orthorhombic CaMg3O4 (calcium magnesium oxide) (Cmmm) by DFT (PBEsol) → volume 10.4 Å³ per atom
rhombohedral ordered Ge0.5Si3.5C (R3m), -3% biaxial strain in the (0001) plane, other dimensions held by AM05 → density of states within about 0.2 eV of the Fermi level 0.164 states/eV per atom
GeSi3 (P2/m), -1% biaxial strain in the (010) plane by hybrid DFT (HSE06) → lattice constant a 6.327 Å, lattice constant b 3.892 Å, lattice constant c 6.629 Å, density 3.191 g/cm³, mean distance to the nearest neighbour 2.347 Å, shortest distance from Si to its first shell of neighbours 2.316 Å
rhombohedral Al2Ga3P2N3 (R3m) by hybrid DFT (HSE06) → calculated band gap 0.00 eV